vitreous Zn2SiO4, reaction Zn-O + HCl → Zn-Cl + H-O of one molecule with one Zn-O bond, at one 2.04 Å bond picked for a low transition state, with the attacked Zn bonded to 5 O, and the leaving O to 1 Si and 2 Zn at angles of 104° and 125° to the bond, in the product by r²SCAN+rVV10 (remark: a learned potential made the glass; other bonds change too; the molecule falls apart with no barrier) -> separation between the Zn under attack and the departing O 2.57 Å, d(Zn–Cl) between the attacked atom and the Cl from the molecule 2.52 Å, distance between the Cl of the molecule and the transferred H 2.02 Å, distance between the leaving-group oxygen and the transferring hydrogen 0.99 Å